| Formula | System | Method | Remark | Binding energy E_b of the molybdenum 3d5/2 level with respect to the Fermi energy after calibration to one experimental line [eV] | Binding energy offset of the molybdenum 3d5/2 photoemission peak from the substrate's own peak [eV] | Initial-state contribution to the Mo 3d5/2 core-level shift relative to the substrate peak [eV] | Final-state contribution to the Mo 3d5/2 core-level shift relative to the substrate peak [eV] |
|---|---|---|---|---|---|---|---|
| bare Mo(110) slab | surface Mo atom (bonded to 10 Mo, and to Zn of the adsorbate; level with the adsorbate-free surface's top heavy atom; one of 3 alike) beside the adsorbed product of the step ZnEt2 → ZnEt* + Et*, 0.89 nm⁻² coverage | r2SCAN ΔSCF on r2SCAN+rVV10 geometries | its lab check passed, but had no case like this; the product may have lower forms | 227.63 | -0.27 | -0.16 | -0.11 |